Q: What does PBEsol against the same mixture relaxed again give for the Pd-Pb compound Pd9Pb (Cmmm, #65) (compare: mixture)?
A: The PBEsol decomposition energy ΔE_decomp (compound minus competing-phase mixture) is 16 meV/atom.

Task: estimate the r²SCAN result for Ti6Ge (titanium germanide) (P-6m2, #187).
Answer: net magnetization 0.02 μB per atom

Task: estimate the r2SCAN+rVV10 result for Sc2GeSe5 (R-3m).
Answer: calculated Eg (direct) 0.68 eV

Task: estimate the r²SCAN result for BiPoONF2 (Pmm2).
Answer: rigidity modulus 39 GPa and Young's modulus of elasticity 105 GPa